r2SCAN predicts that LuMg$_{3}$ in No. 217 has a ΔH$_{f}$ of 0.02 eV atom⁻¹.